First-principles data

Compound & Symmetry & Case & Functional & Remark & Substitutional energy [eV] \\
\hline
WMoCu2Al8 & P312 & In substituting for Al (next to 6 Al, 3 Cu and 3 W), 1 in 24 & r2SCAN+SOC & - & 1.05 \\
Sn3Si5 & P-4m2 & Ga-on-Sn substitution (site 2 of 2), sublattice concentration 1/12 & optB88-vdW & doubtful: it includes the strain energy of another functional's geometry & -0.11 \\
Sb4Te3 & R-3m & Fe substituting for Sb (site 2 of 4), 1 in 32 & rVV10 & - & 1.07 \\
W3Mo & Fm-3m & Re-on-W substitution (next to 8 W), sublattice concentration 1/24 & r2SCAN+SOC & - & -0.01 \\
chalcopyrite CdSiAs2 & I-42d & Pd substituting for Si, 1 in 8 & MACE-MPA-0 (machine-learned potential) & - & 0.79 \\
chalcopyrite AgGaSe2 & - & Zn-on-Ga substitution, sublattice concentration 1/10 & r²SCAN & - & 0.68 \\
KB2SbO6 & R-3 & Ti-on-Sb substitution, sublattice concentration 1/4 & rMS-RPBEl & doubtful: it includes the strain energy of another functional's geometry & -2.88 \\
Nb3Ni5Sb5 & P1 & Mo-on-Nb substitution (site 1 of 2), sublattice concentration 1/6 & r²SCAN & - & 1.62 \\